- tetragonal intermetallic Ti$_3$Pd$_5$ [P4/mmm, No. 123], uniaxially strained by +2.4% along [100], zero transverse strain: EAM (force field) elastic strain energy 4.425 meV/atom, longitudinal stress in uniaxial tension (+) or compression (−) 3.560 GPa
- K2NiF4-type dicalcium germanate [I4/mmm, No. 139], [110] axis strained uniaxially by +0.5%: r2SCAN elastic strain energy 0.153 meV/atom, longitudinal stress in uniaxial tension (+) or compression (−) 1.142 GPa
- tetragonal potassium metaniobate, +1.8% [110]/[001] shear strain: vdW-DF2 elastic strain energy -0.202 meV/atom, τ$_{shear}$ 1.000 GPa
- orthorhombic intermetallic Fe$_5$Co$_5$PtNi [Imm2, No. 44], (001) biaxial strain, ε = -0.5%: MACE-MPA-0 (machine-learned potential) elastic strain energy 0.217 meV/atom, average of the two in-plane principal stresses (tension taken as positive) -0.578 GPa